* gas-phase reaction RhCl(PF3)2 + NH3 → Rh(NH2)(PF3)2 + HCl: PBE0-D3(BJ) (remark: not checked against measurements) reaction entropy at 298 K and 1 bar -9 J/(mol K)
* the aqueous cleavage of the Mo-O bond of MoO2(OH)-OMoO2OH (a cluster model of MoO3) by HF, 3 further explicit waters, etchant at 1 mol/L, a path on which the metal first binds the new group: LC-ωPBE-D3(BJ)/SMD//B3LYP-D4 (remark: this method missed its lab check; includes the metal's uptake of water; the metal may hold too few waters; forms with a further bridge, which can be much lower, were left out) Gibbs energy of the reactant complex relative to the separated reactants (25 °C) 15.0 kJ/mol, Gibbs energy of the first transition state relative to the separated reactants (Mo-F forms and H transfer, 25 °C) 33.0 kJ/mol, Gibbs energy of the second transition state relative to the separated reactants (Mo-O breaks and H transfer, 25 °C) 15.1 kJ/mol, Gibbs energy of the product complex relative to the separated reactants (25 °C) 5.3 kJ/mol
* near-interface V_Si at SiO2/4H-SiC(1-100), in 4H-SiC, 2.1 Å from interface 2, site coordinated by 4 C: r2SCAN (remark: one site in one model; the defect moves or rebonds away from this site; includes a wider rearrangement of the stack; the same calculation in HSE06 missed its lab check) transition level above valence band of 4H-SiC (+2/+1) 0.77 eV, transition level above valence band of 4H-SiC (+1/0) 2.14 eV, transition level above valence band of 4H-SiC (0/-2) 2.25 eV
* HfO2(-111) (monoclinic, hydroxylated, terminal OH 2.3/nm², bridging OH 2.3/nm²), band of the antisymmetric C-H stretch of CH3 bonded to S (2 modes per cell) at the reacting site after the step OH* + MeSO3H → O3SMe* + H2O, supercell cross-section 1.3 nm²: r2SCAN+rVV10 (remark: such values missed their lab check in r2SCAN+rVV10; the product may have lower forms) harmonic wavenumber (intensity-weighted mean) 3163 cm-1, anharmonic wavenumber (Morse estimate) 3038 cm-1, harmonic wavenumber with D in place of H 2347 cm-1
* amorphous indium-gallium oxide (1:5 In:Ga), Ga atom (bonded to 5 O; 2.48 Å from the defect) at an O vacancy (charge +2; the missing O was bonded to 3 Ga; nearest metals Ga at 1.8 Å, Ga at 2.0 Å, Ga at 2.3 Å, Ga at 2.5 Å and Ga at 3.2 Å): LAK on r2SCAN geometries (remark: such values missed their lab check; a learned potential made the glass; includes a lasting rearrangement of the glass) quadrupole coupling C_Q of ⁷¹Ga 22.6 MHz
* diamond-cubic Ge (space group Fd-3m), complex formed by an interstitial F atom and Si on a lattice site, at the measured lattice, charge +1, C1 symmetry, local vibrational mode: the 3rd highest of 4, an asymmetric Ge-Si-Ge stretch: r2SCAN share of the mode's kinetic energy (on the defect's Si) 0.80, share of the mode's kinetic energy (on a Ge 2.37 Å from the defect's Si, the higher in share of 2 such) 0.11, share of the mode's kinetic energy (on a Ge 2.37 Å from the defect's Si, the lower in share of 2 such) 0.08, angle of the motion from a ⟨110⟩ direction (for the defect's Si) 9 degrees
* interstitial nitrogen (N) at the metastable coincident interface between Ta-terminated WC-type TaN(0001) and Al-terminated θ-CuAl2(001), areal solute density 1/1.08 nm⁻², commensurate 3:15 surface cells, θ = 15°, ε(TaN) = 0.1%, -3.7%: PBEsol (remark: the same calculation in r2SCAN missed its lab check; an idealized interface, with no sites tried inside the TaN; the clean interface may be only metastable; it's nearly two separate defects in one place; may depend strongly on the coverage; the conductor would break within itself first; the fracture surfaces are metastable) Rice-Wang change in the work of separation per solute atom (negative if embrittling) (solute on the CuAl2 fracture surface) 0.38 eV
* Na/Sc co-doped zinc-blende ZnO (25% Na and 25% Sc, as fractions of cation sites), unstressed, disorder represented by a single Zn24Na12Sc12O48 quasirandom cell: r2SCAN+rVV10 (remark: not checked against measurements) energy relative to the rock salt phase 250.2 meV per formula unit